1. ordered Hf0.5Ti0.5O2 (space group Pmn2_1), (010)-plane biaxial strain: -1.2%: PBEsol calculated band gap 3.47 eV; vs experiment: Hf0.5Ti0.5O2 (orthorhombic, Pbcn): optical gap 3.42 eV (film, annealed, indirect allowed transition, XPS Hf:Ti 0.38:0.62, optical absorption)